DFT results

* [La(H2O)9]³⁺(aq) + H2PO4⁻(aq) ⇌ [La(H2PO4)(H2O)8]²⁺(aq) + H2O, ligand, in any protonation state: phosphate: ωB97M-V/C-PCM//B3LYP-D4 with no outer waters (remark: the same calculation in ωB97M-V/SMD missed its lab check) log K for binding at 25 °C 9.2
* aqueous equilibrium [Cd(HO2)2(H2O)4] + HO2⁻ ⇌ [Cd(HO2)3(H2O)2]⁻ + 2 H2O, ligand, in any protonation state: peroxide: r²SCAN-D4/SMD//B3LYP-D4 with no outer waters (remark: the same calculation in ωB97M-V/SMD missed its lab check; the method's mean absolute error on like measurements is 8.8 log units) log K for binding at 25 °C 7.5
* the aqueous equilibrium [Cu(H2O)6]²⁺ + C2H8N2 ⇌ [Cu(C2H8N2)(H2O)3]²⁺ + 3 H2O, ligand, in any protonation state: ethylenediamine: LC-ωPBE-D3(BJ)/SMD//B3LYP-D4 with no outer waters (remark: the same calculation in ωB97M-V/SMD missed its lab check; the method's mean absolute error on like measurements is 8.8 log units) log K for binding at 25 °C 22.7
* ligand substitution in aqueous medium according to [Ag(H2O)5]⁺ + CH2N5⁻ → [Ag(CH2N5)(H2O)] + 4 H2O, ligand, in any protonation state: 5-aminotetrazolate: ωB97M-V/C-PCM//B3LYP-D4 with no outer waters (remark: the same calculation in ωB97M-V/SMD missed its lab check; a structure keeps a stray imaginary mode) log K for binding at 25 °C 6.3
* ligand exchange [Ru(H2O)6]²⁺ + C3H2O4²⁻ ⇄ [Ru(C3H2O4)(H2O)4]⁰ + 2 H2O in aqueous medium, ligand, in any protonation state: malonate: ωB97M-V/C-PCM//B3LYP-D4 with no outer waters (remark: the same calculation in ωB97M-V/SMD missed its lab check) log K for binding at 25 °C 21.4
* reaction [Ga(H2O)6]³⁺ + C6H4NO2⁻ ⇌ [Ga(C6H4NO2)(H2O)4]²⁺ + 2 H2O in aqueous solution, ligand, in any protonation state: picolinate: PBE0-D3(BJ)/SMD//B3LYP-D4 with 12 explicit outer waters (remark: the same calculation in ωB97M-V/SMD missed its lab check; the method's mean absolute error on like measurements is 2.2 log units) log K for binding at 25 °C 7.9
* [Cr(H2O)6]³⁺(aq) + CH2N5⁻(aq) ⇌ [Cr(CH3N5)(OH)(H2O)4]²⁺(aq) + H2O, ligand, in any protonation state: 5-aminotetrazolate: r²SCAN-D4/SMD//B3LYP-D4 with 12 explicit outer waters (remark: the same calculation in ωB97M-V/SMD missed its lab check; the method's mean absolute error on like measurements is 1.9 log units) log K for binding at 25 °C 5.7
* the aqueous equilibrium [Cu(H2O)6]²⁺ + C3H6NO2⁻ ⇌ [Cu(C3H6NO2)(H2O)4]⁺ + 2 H2O, ligand, in any protonation state: L-alaninate: LC-ωPBE-D3(BJ)/SMD//B3LYP-D4 with no outer waters (remark: the same calculation in ωB97M-V/SMD missed its lab check; the method's mean absolute error on like measurements is 8.8 log units) log K for binding at 25 °C 21.6
* complex formation in aqueous solution according to [Cu(H2O)4]⁺ + C6H15NO3 ⇄ [Cu(C6H15NO3)(H2O)]⁺ + 3 H2O, ligand, in any protonation state: triethanolamine: ωB97M-V/SMD//B3LYP-D4 with 12 explicit outer waters (remark: this method missed its lab check; the method's mean absolute error on like measurements is 1.8 log units) log K for binding at 25 °C 6.7, standard reaction Gibbs energy at 25 °C -38.0 kJ/mol
* [Cr(H2O)6]³⁺(aq) + C2H2N3⁻(aq) ⇌ [Cr(C2H3N3)(OH)(H2O)4]²⁺(aq) + H2O, ligand, in any protonation state: 1,2,4-triazole: r²SCAN-D4/SMD//B3LYP-D4 with no outer waters (remark: the same calculation in ωB97M-V/SMD missed its lab check; the method's mean absolute error on like measurements is 8.8 log units) log K for binding at 25 °C 22.6
* the aqueous equilibrium [Ni(H2O)6]²⁺ + C3H4N2 ⇌ [Ni(C3H4N2)(H2O)5]²⁺ + H2O, ligand, in any protonation state: pyrazole: LC-ωPBE-D3(BJ)/SMD//B3LYP-D4 with no outer waters (remark: the same calculation in ωB97M-V/SMD missed its lab check; the method's mean absolute error on like measurements is 8.8 log units) log K for binding at 25 °C 4.7
* the aqueous equilibrium [InF5(H2O)]²⁻ + F⁻ ⇌ [InF6]³⁻ + H2O: r²SCAN-D4/SMD//B3LYP-D4 with no outer waters (remark: the same calculation in ωB97M-V/SMD missed its lab check; the method's mean absolute error on like measurements is 8.8 log units) log K for binding at 25 °C 8.4